crystal; theory; remark; result
orthorhombic HfSi(001)/cubic C(110) interface, lattice match 2; r2SCAN+rVV10 with HSE06 band edges; this method failed a lab check: a barrier's change between two metals on one substrate; "electron barrier 4.04 eV; hole barrier 1.27 eV"
W(110) on MgTiO3(10−14) (ilmenite structure); r2SCAN+rVV10 with HSE06 band edges; -; electron barrier 0.992 eV
Fm-3m HfC(100) on P63mc AlN(11-20); r2SCAN+rVV10 with HSE06 band edges; this method failed a lab check: a barrier's change between two metals on one substrate; "electron barrier 3.17 eV; hole barrier 2.48 eV"
monoclinic HfTe3(001)/fluorite-type HgF2(100) interface; r2SCAN+rVV10 with HSE06 band edges; this method failed a lab check: a barrier's change between two metals on one substrate; "electron barrier 0.154 eV; hole barrier 2.33 eV"
monoclinic TaAs2(100)/rhombohedral B6As(10-11) interface; r2SCAN+rVV10 with HSE06 band edges; this method failed a lab check: a barrier's change between two metals on one substrate; "electron barrier 1.29 eV; hole barrier 2.11 eV"
fcc Rh(100)/cubic NaCl(100) interface; r2SCAN+rVV10 with HSE06 band edges; this method failed a lab check: a barrier's change between two metals on one substrate; "electron barrier 2.38 eV; hole barrier 4.31 eV"
orthorhombic AuSn4(010)/trigonal La2O3(0001) interface, lattice match 2; r2SCAN+rVV10 with HSE06 band edges; this method failed a lab check: a barrier's change between two metals on one substrate; "electron barrier 2.17 eV; hole barrier 3.10 eV"
1L BiOBr/TaS2 interface; r2SCAN+rVV10 with HSE06 band edges; this method failed a lab check: a barrier's change between two contacts, against spectra; "electron barrier 1.23 eV; hole barrier 1.88 eV"
1L WS2/Tl(0001) interface; r2SCAN+rVV10 with HSE06 band edges; this method failed a lab check: a barrier's change between two contacts, against spectra; "electron barrier 0.283 eV; hole barrier 1.78 eV"
hexagonal MoC(11-20)/chalcopyrite AgAlTe2(101) interface; r2SCAN+rVV10 with HSE06 band edges; this method failed a lab check: a barrier's change between two metals on one substrate; "electron barrier 1.20 eV; hole barrier 0.767 eV"
AlB2-type ThNi2(0001)/rock-salt MgO(100) interface; r2SCAN+rVV10 with HSE06 band edges; this method failed a lab check: a barrier's change between two metals on one substrate; "electron barrier 3.38 eV; hole barrier 3.32 eV"
Y(0001)/β-YF3-structured YF3(111) interface; r2SCAN+rVV10 with HSE06 band edges; -; electron barrier 2.36 eV
RuAl(110) on LaAlO3(11−20) (rhombohedral perovskite structure); r2SCAN+rVV10 with HSE06 band edges; -; electron barrier 1.51 eV
orthorhombic Pd3Te2(110)/rhombohedral MoS2(0001) interface; r2SCAN+rVV10 with HSE06 band edges; this method failed a lab check: a barrier's change between two metals on one substrate; "electron barrier 0.487 eV; hole barrier 0.924 eV"
hexagonal AuSn(10-10)/orthorhombic SrHfO3(010) interface; r2SCAN+rVV10 with HSE06 band edges; this method failed a lab check: a barrier's change between two metals on one substrate; "electron barrier 2.07 eV; hole barrier 3.67 eV"
cubic TmAu(110)/trirutile MgSb2O6(001) interface; r2SCAN+rVV10 with HSE06 band edges; "this method failed a lab check: a barrier's change between two metals on one substrate; 4f levels left out"; "electron barrier 0.195 eV; hole barrier 3.08 eV"
InGaAs2(001)–Mo interface; r2SCAN with HSE06 band edges; "this method failed a lab check: a barrier's change between two contacts on one III–V crystal; this method failed a lab check: a barrier's change between two nitrides or other such compounds on Si or Ge"; "electron barrier 0.0225 eV; hole barrier 0.496 eV"
cubic YH2(111)/fluorite CaF2(111) interface; r2SCAN+rVV10 with HSE06 band edges; this method failed a lab check: a barrier's change between two metals on one substrate; "electron barrier 1.68 eV; hole barrier 7.82 eV"
Fm-3m Al(110) on I4/mmm SnF4(001), fit 2; r2SCAN+rVV10 with HSE06 band edges; this method failed a lab check: a barrier's change between two metals on one substrate; "electron barrier -0.244 eV; hole barrier 5.79 eV"
tetragonal TiAl3(112)/orthorhombic ZnSiN2(010) interface; r2SCAN+rVV10 with HSE06 band edges; this method failed a lab check: a barrier's change between two metals on one substrate; "electron barrier 1.94 eV; hole barrier 2.94 eV"
fcc Au(110)/zinc-blende BeTe(110) interface; r2SCAN+rVV10 with HSE06 band edges; this method failed a lab check: a barrier's change between two metals on one substrate; "electron barrier 1.65 eV; hole barrier 0.738 eV"
tetragonal BaNb4O6(100)/monoclinic TiS3(001) interface; r2SCAN+rVV10 with HSE06 band edges; this method failed a lab check: a barrier's change between two metals on one substrate; "electron barrier 0.136 eV; hole barrier 0.950 eV"
Cr(110)/rhombohedral perovskite-structured LaAlO3(11−20) interface; r2SCAN+rVV10 with HSE06 band edges; -; electron barrier 1.11 eV
P63/mmc Sm(0001) on 4H SiC(0001)A; r2SCAN+rVV10 with HSE06 band edges; "this method failed a lab check: a barrier's change between two metals on one substrate; 4f levels left out"; "electron barrier 1.70 eV; hole barrier 1.45 eV"